- ordered PtS0.2Se1.4Te0.4 in Cm, Cl replacing Se (ClSe) (site 7 of 7), 14.3% Cl: PBE+D3(BJ) density of states within about 0.4 eV of the Fermi energy 0.350 states/eV per atom
- ordered NbAs0.25P0.75 in C2: DFT-LDA (remark: doubtful: it includes the strain energy of another functional's geometry) formation energy from the elements -1.02 eV per atom